HSE run on intermetallic Pd3AgZn in C2/m, Cd_Ag center, 1 in every 6 substituted (remark: doubtful: the cells may differ in a second way, such as a distortion that only some of them made, so their differences needn't come from the stated change) finished: electronic density of states near the Fermi level (within about 0.4 eV) = 0.239 states/eV per atom
r²SCAN run on intermetallic SrTiPt2Al in I-4m2, neutral Vac_Al center, 25-atom supercell finished: electronic density of states near the Fermi level (within about 0.4 eV) = 0.836 states/eV per atom
GGA-PBEsol run on intermetallic Zr2V3Al in R-3m, Sn_Al center, 1 in every 4 substituted finished: electronic density of states near the Fermi level (within about 0.4 eV) = 1.483 states/eV per atom
GGA-PBEsol run on intermetallic Fe4Co3Ni3 in Pm, neutral Vac_Ni center (next to 4 Co, 6 Fe and 2 Ni), 40-atom supercell (remark: doubtful) finished: electronic density of states near the Fermi level (within about 0.4 eV) = 1.198 states/eV per atom, spin polarisation in the vicinity of the Fermi level = -8.90 %, total spin moment per cell = 40.88 Bohr magnetons, maximum site-projected spin moment = 2.269 Bohr magnetons
GGA-PBEsol run on intermetallic Sc5Ga3 in C2/m, Y_Sc center (site 3 of 4), 1 in every 20 substituted finished: electronic density of states near the Fermi level (within about 0.4 eV) = 0.972 states/eV per atom
GAM run on Ir3Zn2 in R-3m, Hg substituting for Zn, 1 in 14 finished: electronic density of states near the Fermi level (within about 0.4 eV) = 0.790 states/eV per atom
PBEsol+SOC run on intermetallic U3Ga5 in Cmmm, Ge_Ga center (site 2 of 3), 10% Ge-doped (remark: doubtful) finished: electronic density of states near the Fermi level (within about 0.4 eV) = 1.520 states/eV per atom, total spin moment per cell = 3.065 Bohr magnetons, maximum site-projected spin moment = 0.576 Bohr magnetons, maximum absolute local orbital moment = 0.264 Bohr magnetons
r²SCAN run on CaPtAl4 in P21/m, Zn substituting for Al (4-fold site), 1 in 16 finished: electronic density of states near the Fermi level (within about 0.4 eV) = 0.307 states/eV per atom
HSEsol run on Ti2VC2 in C2/m finished: electronic density of states near the Fermi level (within about 0.4 eV) = 0.404 states/eV per atom
r²SCAN run on titanium chromium gallium sulfide (Ti2Cr2GaS8) in Imm2 finished: electronic density of states near the Fermi level (within about 0.4 eV) = 0.117 states/eV per atom, spin polarisation in the vicinity of the Fermi level = 61.00 %, maximum site-projected spin moment = 2.801 Bohr magnetons
GGA-PBEsol run on orthorhombic Cu2GeSe3 in Imm2, Bi_Cu center, 1 in every 10 substituted (remark: doubtful: it relaxed to a cell whose proportions differ from the given one's by over 8%) finished: electronic density of states near the Fermi level (within about 0.4 eV) = 0.230 states/eV per atom
r²SCAN run on anti-CdI2-type Ti2O in P-3m1, As substituting for Ti, 1 in 18 finished: electronic density of states near the Fermi level (within about 0.4 eV) = 0.461 states/eV per atom
GGA-PBEsol run on intermetallic Ti2W in I4/mmm, neutral B_i center, 27-atom supercell finished: electronic density of states near the Fermi level (within about 0.4 eV) = 1.340 states/eV per atom
HSE run on Fe4Pt5Ni4 in P-1, neutral Fe-on-Pt antisite (next to 4 Fe and 8 Pt), 26-atom cell finished: electronic density of states near the Fermi level (within about 0.4 eV) = 0.308 states/eV per atom, spin polarisation in the vicinity of the Fermi level = -23.85 %, total spin moment per cell = 41.09 Bohr magnetons, maximum site-projected spin moment = 3.577 Bohr magnetons
rMS-RPBEl run on cobalt indium selenide (Co4InSe8) in F-43m, Bi_In center, 1 in every 4 substituted finished: electronic density of states near the Fermi level (within about 0.4 eV) = 0.460 states/eV per atom
AM05 run on stannite Cu2MnSnSe4 in I-42m, Sb_Sn center, 1 in every 4 substituted finished: electronic density of states near the Fermi level (within about 0.4 eV) = 0.210 states/eV per atom, spin polarisation in the vicinity of the Fermi level = 25.50 %, total spin moment per cell = 18.92 Bohr magnetons, maximum site-projected spin moment = 4.445 Bohr magnetons
MVS run on Zr8C4O in P-4m2, neutral C vacancy (site 1 of 3), 26-atom cell finished: electronic density of states near the Fermi level (within about 0.4 eV) = 0.491 states/eV per atom
DFT-LDA run on NbSn2PtTe7Se in Pm finished: electronic density of states near the Fermi level (within about 0.4 eV) = 0.521 states/eV per atom
SCAN+rVV10 run on tantalum boride (Ta3B4) in Immm, Re_Ta center (7-fold site), 1 in every 15 substituted finished: electronic density of states near the Fermi level (within about 0.4 eV) = 0.288 states/eV per atom
r²SCAN run on W2MoSiC4 in P3m1, B_C center (next to 3 Mo and 1 W), 1 in every 16 substituted finished: electronic density of states near the Fermi level (within about 0.4 eV) = 0.454 states/eV per atom
GGA-PBEsol run on NaCl-type InSe, Sc_In center, 1 in every 16 substituted finished: electronic density of states near the Fermi level (within about 0.4 eV) = 0.420 states/eV per atom
HSE run on yttrium copper phosphide (YCu3P2) in P-3m1, Zn_Cu center (7-fold site), 16.7% Zn-doped finished: electronic density of states near the Fermi level (within about 0.4 eV) = 0.192 states/eV per atom
r2SCAN+rVV10 run on zirconium titanium telluride (ZrTi2Te6) in P-31m finished: electronic density of states near the Fermi level (within about 0.4 eV) = 0.442 states/eV per atom
TASK run on Sn3Ge4Si5 in Cm finished: electronic density of states near the Fermi level (within about 0.4 eV) = 0.036 states/eV per atom